First-principles data

formula & space group & system & method & result \\
\hline
VNb2N3 & P-3m1 & at p = 6 GPa & DFT-r2SCAN & electronic DOS in a window of about ±0.2 eV centered on the Fermi energy 0.568 states/eV per atom \\
SnPBr & P3m1 & - & HSE06@PBE & calculated smallest direct gap 1.782 eV \\
NiPdGe2 & Pmn21 & - & PET-OMAD-S (machine-learned potential) & mean atomic volume 14.6 A^3/atom \\
Ge3As4 & P31c & - & DFT-r2SCAN & lowest q = 0 optical phonon frequency ν_opt (minus sign if imaginary) 46.24 cm⁻¹ \\
phenacite-type trigermanium tetranitride & - & (0001) biaxial strain, ε = -2.4% & DFT-PBEsol & E_strain 18.43 meV atom⁻¹; average of the two in-plane principal stresses (tension taken as positive) -10.08 GPa \\
MoReNa2O6 & R-3 & [1-100]–[0001] shear strain: +3.6% & vdW-DF-cx & electronic DOS in a window of about ±0.2 eV centered on the Fermi energy 0.274 states/eV per atom; E_strain 4.292 meV atom⁻¹; shear stress component 3.703 GPa \\
germanium disulphide & - & freestanding sheet, under an in-plane biaxial strain of -0.8% & DFT-PBEsol & E_vac − E_CBM 4.03 eV \\
thallium tetrafluoroaluminate & I4/mcm & (110) biaxial strain, ε = +0.75% & DFT-PBEsol & average electron effective mass 0.54 m_0 \\